Simulation summary

AlGeTe3 (R-3), carriers: electrons / HSE06 with spin-orbit coupling where it matters, over all directions / electron effective mass m*: 0.33 mₑ